1. orthorhombic WMoIr2Co4 (Amm2, orthorhombic), ε_biax = +1% in the (001) plane: PBEsol calculated band gap 0.00 eV
2. K<sub>3</sub>Mg<sub>2</sub>F<sub>7</sub> (I4/mmm): evGW@r2SCAN calculated band gap 12.24 eV
3. Ga<sub>2</sub>BN<sub>3</sub> (Imm2), P = 7.5 GPa: HSE06 calculated band gap 4.26 eV
4. CoB4O7 (Cmcm), spins ferromagnetic: r2SCANh calculated band gap 3.86 eV
5. copper metavanadate (P-1): N12-SX calculated band gap 3.50 eV
6. Mg<sub>6</sub>GeO<sub>8</sub> (Fm-3m), biaxially strained by -1.6% in the (001) plane: r²SCAN calculated band gap 5.25 eV
7. UIrSb (F-43m): PBEsol calculated band gap 0.00 eV
8. CuHg<sub>2</sub>AlSe<sub>4</sub> (I-42m): HSE06 calculated band gap 0.86 eV